DFT results

Q: What does WC give for AuAg3In (space group #160) (remark: doubtful)?
A: The DOS near EF (about ±0.2 eV) is 0.325 states/eV per atom.